Simulation summary

- gas-phase reaction Ag(dmamp) → Ag + dmamp, dmamp: 1-dimethylamino-2-methyl-2-propoxo: PBE0-D3(BJ) (remark: not checked against measurements) bond dissociation enthalpy at 298 K 187.0 kJ/mol, reaction entropy at 298 K and 1 bar 144 J/(mol K)
- monoclinic ZrO2, pair made of F replacing O and an interstitial H atom, charge +1, spin 1/2, on the O site with 3 Zr at a mean 2.09 Å, about C1 symmetry, nucleus: O with 4 Zr at 2.17 to 2.25 Å, 2.21 Å from the atom with the most spin: HSE06 (remark: this charge is never the stable one) principal ¹⁷O hyperfine value (smallest in size) 2.10 MHz, principal ¹⁷O hyperfine value (middle in size) 2.69 MHz, principal ¹⁷O hyperfine value (largest in size) -7.12 MHz, core-polarization part of the isotropic ¹⁷O hyperfine coupling 1.32 MHz
- amorphous InGaZnO_x (In/Ga/Zn molar ratio 2/2/1), 28 Ga atoms, pristine structure from quench run 7: r2SCAN (remark: not checked against measurements; a learned potential made the glass) mean initial-state Ga 1s binding-energy shift (of the 18 bonded to 4 O, relative to the mean of all) 0.11 eV, mean initial-state Ga 1s binding-energy shift (of the 9 bonded to 5 O, relative to the mean of all) -0.19 eV
- thermal ALD of MoSi2 on Si-terminated hexagonal MoSi2(10-11) from MoCl5, then SiH4, then H2, doses: 10 Pa for 2 s then 100 Pa for 10 s then 100 Pa for 10 s, with 5 s purges: a mean-field microkinetic model on optB88-vdW//rev-vdW-DF2 (worse than guessing on published processes) (remark: this model missed its lab check; some by-products' volatility is assumed; saturation is unsure, as dense layers rebuild the surface; etching; that may be false, as this functional puts deposition too far uphill; the amount may depend on the film's assumed reach) net Mo growth per cycle (300 °C) -0.53 atoms/nm², net Si growth per cycle (300 °C) -1.1 atoms/nm², net Mo growth per cycle (400 °C) -5.0 atoms/nm², net Si growth per cycle (400 °C) -10 atoms/nm²
- gaseous AsH(NHMe)2, name: bis(methylamino)arsine: ωB97X-D3(BJ) Hirshfeld charge on the As atom 0.24 e, Hirshfeld charge on the lone H on the central As -0.03 e, Hirshfeld charge on each methylamido ligand -0.11 e
- a-Al2O3 (7.2 OH/nm²), reaction O-H* + Ru(tmm)(CO)3 → O-Ru(CO)3(tmm·H)* (Ru(tmm)(CO)3 = tricarbonyl(trimethylenemethane)ruthenium) at a full inhibitor layer of acetylacetone (enol) (bound by Hacac + OH* → C5H7O2* + H2O; 3.6 per nm²), less one molecule per cell,, A = 1.11 nm² per cell: ωB97M-V//r2SCAN+rVV10 (remark: not checked against measurements; one patch of a glass that a learned potential made; the slab has a lower form) reaction energy (from the separated reactants to the adsorbed products) 0.15 eV
- gas-phase dissociative electron attachment e⁻ + SiF3(StBu) → SiF2(StBu)⁻ + F: ωB97M-V//ωB97X-D3(BJ) (remark: not checked against measurements) thermochemical threshold energy at 0 K 4.56 eV
- Mo (Im-3m), free-standing 1.78 nm thick (110) film, 8 atomic layers, with 7.1 F atoms/nm² adsorbed in an ordered layer on the top face: r2SCAN (remark: this method missed its lab check on elements' work functions) work function (mean of the top and bottom faces) 4.91 eV
- decomposition of adsorbed SiHN(C(CH3)(NCH3))(CH3) to adsorbed N,N'-dimethylacetamidinate and adsorbed SiH over the Ni/Si-terminated (111) surface of NiSi, Me-amd: N,N'-dimethylacetamidinate: optB88-vdW//rev-vdW-DF2 (remark: the same calculation in rev-vdW-DF2 missed its lab check; the surface itself rearranges; the saddle has no imaginary mode on a rigid slab) activation barrier from the adsorbed reactant 0.27 eV
- bare Cu(111), tetrakis(dimethylamido)hafnium adsorbed on a full inhibitor layer of benzotriazole (bound by benzotriazole → C6H4N3* + ½ H2; 4.7 per nm²), 1.48 nm² cell: r2SCAN+rVV10 shortest distance from the molecule's Hf to an inhibitor's H 3.10 Å, height of the precursor's Hf above the undisturbed layer's top heavy atom 3.7 Å, net Bader charge of the adsorbed molecule 0.01 e
- bare (110) face of tungsten, phenylphosphonic acid adsorbed, in-plane cell area 1.13 nm², pressure of the gas 10 Pa: transition-state theory on optB88-vdW//r2SCAN+rVV10 (remark: not checked against measurements) log10 of the equilibrium fractional coverage by the intact molecule, ignoring reactions (250 °C) 0.0
- oxygen adatom on free-standing single-layer 1T-PtSe2: HSE06 (remark: such sites, shapes and spins missed their lab check) net spin moment (charge 0) 0.0 μB, distance from the O atom to its nearest neighbour, Se (charge 0) 1.71 Å, height of the O atom above the sheet's outer atomic plane (charge 0) 0.46 Å, Bader charge of the O atom (charge 0) -1.00 e